First-principles data

the reaction Ta(HI)(NH)I4* → Ta(NH)I4* + HI* on N-terminated ε-TaN(10-11) by RPBE//rev-vdW-DF2 (remark: this method puts whole depositions too far uphill) → reaction energy with each species adsorbed separately -2.91 eV
NH* + O* → OH* + N* on RuAl (110), mixed Al–Ru terminated surface by optB88-vdW//rev-vdW-DF2 (remark: not checked against measurements) → reaction energy with each species adsorbed separately 0.51 eV
amorphous GeSe2, reaction Se-Se + HBr → Se-Br + H-Se of one molecule with one Se-Se bond, lowest found in a search over such bonds by rev-vdW-DF2 on r2SCAN+rVV10 geometries (remark: the same calculation in r2SCAN+rVV10 missed its lab check on reaction energies; a learned potential made the glass) → reaction energy relative to the gas-phase molecule and the pristine glass (negative = exothermic) -0.18 eV
Hf(CH3O)(ads) → Hf(ads) + CH3O(ads) on HfN(100) with mixed Hf/N termination by RPBE//rev-vdW-DF2 (remark: this method puts whole depositions too far uphill) → reaction energy with each species adsorbed separately 0.60 eV
H-containing amorphous SiOCN (11 at.% H, simulated as Si40O40N18C10H14), reaction Si-N + CH3OH → Si-OCH3 + H-N of one molecule with one Si-N bond, lowest value found among bonds of this type by r2SCAN+rVV10 (remark: this method missed its lab check on reaction energies; the glass is a bond-switching model) → reaction energy relative to the gas-phase molecule and the pristine glass (negative = exothermic) -1.50 eV
reaction Al(N(CH3)2)(dmap)* → Al(dmap)* + N(CH3)2* on Al/Cu-terminated η2-CuAl(001) (axes b < c < a), dmap: 1-dimethylamino-2-propoxide by r2SCAN+rVV10//rev-vdW-DF2 (remark: this method puts whole depositions too far uphill) → reaction energy with each species adsorbed separately 0.48 eV
elementary step AlF3* + * → AlF2* + F* on Rh(100) by rev-vdW-DF2 (remark: this method puts whole depositions too far uphill) → reaction energy with each species adsorbed separately 0.74 eV
the reaction Ti(CH3CH(CH3)O)4* + H* → Ti(CH3CH(CH3)O)3* + CH3CH(CH3)OH* on Si/Ti-terminated C54-TiSi2(131) (axes a < b < c) by optB88-vdW//rev-vdW-DF2 (remark: this method puts whole depositions too far uphill) → reaction energy with each species adsorbed separately -0.58 eV